elemental antimony, (10-11)-cut slab, about 11 Å thick, with indium in place of the outermost antimony | DFT-PBEsol (remark: doubtful: a label or description may not fit the structure that was computed) | work function 3.5 eV
ZrMoS4 (P-6m2), neutral Mo-on-S antisite (next to 3 Mo), 24-atom cell, from the pure elements | optB88-vdW | formation energy E_f 4.2 eV
TaNbAs4 (Cm), (010) surface, 8.4 Å film | DFT (r2SCAN) | surface energy 1.7 J m⁻²
β-trisilicon tetranitride(0001) surface, 5.8 Å thick film | DFT-PBEsol | surface energy 2.8 J m⁻² [measured: Si3N4 (phase not stated): mean surface energy = 1.8 J/m² (clean powder surface)]